Simulation summary

SnSb2Te4 (R-3m) by HSE06 -> magnetic moment per atom 0.00 μB/atom